{"formula": "IrPdCuGa", "sg": "#216", "case": "pressure: 2.5 GPa", "xc": "optB88-vdW", "lowest q = 0 optical phonon frequency ν_opt (minus sign if imaginary) [1/cm]": 140.5}
{"formula": "NaIrF6", "sg": "#148", "case": "uniaxial [1-100] strain of +3%", "xc": "r²SCAN", "remark": "doubtful: the cells may be in different spin or electronic states, so their differences needn't come from the stated change", "lowest q = 0 optical phonon frequency ν_opt (minus sign if imaginary) [1/cm]": 78.17}
{"formula": "BaIn2O2", "sg": "I41/amd", "xc": "PBEsol", "lowest q = 0 optical phonon frequency ν_opt (minus sign if imaginary) [1/cm]": -281.3}
{"formula": "MgCdTe2", "sg": "#115", "case": "biaxial ε∥ = -1.5%, (001) plane", "xc": "r²SCAN", "lowest q = 0 optical phonon frequency ν_opt (minus sign if imaginary) [1/cm]": 44.91, "direction-averaged lattice contribution to the thermal conductivity at 300 K [W m⁻¹ K⁻¹]": 6.143, "phonon thermal conductivity perpendicular to the c-axis at 300 K [W m⁻¹ K⁻¹]": 6.261, "κph ∥ c at 300 K [W m⁻¹ K⁻¹]": 5.907, "isotropic average of the lattice thermal conductivity tensor at 300 K in the absence of isotopic disorder [W m⁻¹ K⁻¹]": 6.298}
{"formula": "SrCa2Ga4", "sg": "#71", "case": "+3.6% biaxial (001) strain at constant perpendicular cell length", "xc": "HSE06", "lowest q = 0 optical phonon frequency ν_opt (minus sign if imaginary) [1/cm]": 61.37}
{"formula": "BFCl2", "sg": "Cmcm", "xc": "HSE06+D3", "lowest q = 0 optical phonon frequency ν_opt (minus sign if imaginary) [1/cm]": 21.09}
{"formula": "Hg5S4Se", "sg": "#139", "xc": "PBEsol", "lowest q = 0 optical phonon frequency ν_opt (minus sign if imaginary) [1/cm]": 28.79}
{"formula": "Ta3Pd2", "sg": "#139", "case": "biaxial ε∥ = +2%, (001) plane", "xc": "SevenNet-0 (machine-learned potential)", "lowest q = 0 optical phonon frequency ν_opt (minus sign if imaginary) [1/cm]": 75.52}
{"formula": "RbAlSi", "sg": "#194", "case": "same cell size and shape as KAlSi", "xc": "PET-OMat-S+D3(BJ) (machine-learned potential)", "lowest q = 0 optical phonon frequency ν_opt (minus sign if imaginary) [1/cm]": 61.48}
{"formula": "WSi", "sg": "P213", "xc": "r²SCAN", "lowest q = 0 optical phonon frequency ν_opt (minus sign if imaginary) [1/cm]": 95.25}
{"formula": "CuAuSn8", "sg": "#21", "xc": "HSE06", "lowest q = 0 optical phonon frequency ν_opt (minus sign if imaginary) [1/cm]": 33.00}
{"formula": "AgAl2O3I", "sg": "#8", "xc": "SevenNet-0 (machine-learned potential)", "remark": "doubtful: it relaxed to a cell whose proportions differ from the given one's by over 8%", "lowest q = 0 optical phonon frequency ν_opt (minus sign if imaginary) [1/cm]": 21.49}
{"formula": "Li2AuCu3", "sg": "#123", "case": "same cell size and shape as Pd2AuCu3", "xc": "HSE06", "lowest q = 0 optical phonon frequency ν_opt (minus sign if imaginary) [1/cm]": 74.81}
{"formula": "Cu2AlGaSe4", "sg": "I-4", "xc": "PBEsol", "lowest q = 0 optical phonon frequency ν_opt (minus sign if imaginary) [1/cm]": 62.42}
{"formula": "NbMo2C2", "sg": "#166", "xc": "HSE06", "lowest q = 0 optical phonon frequency ν_opt (minus sign if imaginary) [1/cm]": 106.4}
{"formula": "HfMoS3Te", "sg": "#156", "xc": "rev-vdW-DF2", "lowest q = 0 optical phonon frequency ν_opt (minus sign if imaginary) [1/cm]": 26.28}
{"formula": "SnTiGe2Te2", "sg": "#99", "xc": "PBEsol", "lowest q = 0 optical phonon frequency ν_opt (minus sign if imaginary) [1/cm]": 39.54}
{"formula": "stannite BeCu2SnSe4", "xc": "r²SCAN", "lowest q = 0 optical phonon frequency ν_opt (minus sign if imaginary) [1/cm]": 66.68, "κph ∥ c at 300 K [W m⁻¹ K⁻¹]": 6.053}
{"formula": "NiSnF6", "sg": "#148", "case": "uniaxial strain ∥ [0001]: -3%, transverse dimensions constant", "xc": "r²SCAN", "lowest q = 0 optical phonon frequency ν_opt (minus sign if imaginary) [1/cm]": 150.2}
{"formula": "Al2InGa2As5", "sg": "#8", "case": "+2.4% biaxial (010) strain at constant perpendicular cell length", "xc": "PBEsol", "lowest q = 0 optical phonon frequency ν_opt (minus sign if imaginary) [1/cm]": 53.72}
{"formula": "Al6Si5", "sg": "#167", "case": "biaxial ε∥ = -2.4%, (0001) plane", "xc": "MACE-MPA-0 (machine-learned potential)", "lowest q = 0 optical phonon frequency ν_opt (minus sign if imaginary) [1/cm]": 62.21}
{"formula": "FeSb2", "sg": "#140", "xc": "r²SCAN", "lowest q = 0 optical phonon frequency ν_opt (minus sign if imaginary) [1/cm]": 70.00}
{"formula": "CaSiSeO6", "sg": "#149", "xc": "HISS+SOC", "lowest q = 0 optical phonon frequency ν_opt (minus sign if imaginary) [1/cm]": 198.6}
{"formula": "BaCaCu2Ga2", "sg": "#164", "xc": "PET-OMAD-S (machine-learned potential)", "lowest q = 0 optical phonon frequency ν_opt (minus sign if imaginary) [1/cm]": 51.14}
{"formula": "AgIn2AsS2", "sg": "#119", "case": "pressure: 1 GPa", "xc": "PBEsol", "lowest q = 0 optical phonon frequency ν_opt (minus sign if imaginary) [1/cm]": 34.72}
{"formula": "Cs2KAuF6", "sg": "Fm-3m", "case": "on the lattice of Cs2KCuF6", "xc": "PBEsol", "remark": "doubtful: a missing or small moment may come from starting with too little spin, or none", "lowest q = 0 optical phonon frequency ν_opt (minus sign if imaginary) [1/cm]": -105.2}
{"formula": "orthorhombic CuGeO3", "case": "biaxial ε∥ = +1%, (001) plane", "xc": "MACE-MPA-0+D3(BJ) (machine-learned potential)", "remark": "not the ground state", "lowest q = 0 optical phonon frequency ν_opt (minus sign if imaginary) [1/cm]": 52.72}
{"formula": "YGa3N4", "sg": "#25", "case": "same cell size and shape as InGa3N4", "xc": "r²SCAN", "lowest q = 0 optical phonon frequency ν_opt (minus sign if imaginary) [1/cm]": 102.5, "direction-averaged optical dielectric constant": 5.978, "static refractive index n(0) averaged over directions": 2.445}
{"formula": "B3N2P", "sg": "I-4m2", "xc": "PBEsol", "lowest q = 0 optical phonon frequency ν_opt (minus sign if imaginary) [1/cm]": 347.7, "direction-averaged optical dielectric constant": 8.192, "static refractive index n(0) averaged over directions": 2.862}
{"formula": "GeSn3", "sg": "I-42d", "xc": "r²SCAN", "lowest q = 0 optical phonon frequency ν_opt (minus sign if imaginary) [1/cm]": 47.14}
{"formula": "YAlV2O8", "sg": "#82", "xc": "r²SCAN", "lowest q = 0 optical phonon frequency ν_opt (minus sign if imaginary) [1/cm]": -177.8, "direction-averaged optical dielectric constant": 5.062, "static refractive index n(0) averaged over directions": 2.250, "refractive index difference ne − no": -0.146}
{"formula": "Na2TlCl3", "sg": "#71", "xc": "PBEsol", "lowest q = 0 optical phonon frequency ν_opt (minus sign if imaginary) [1/cm]": 37.37, "direction-averaged optical dielectric constant": 3.329, "static refractive index n(0) averaged over directions": 1.825}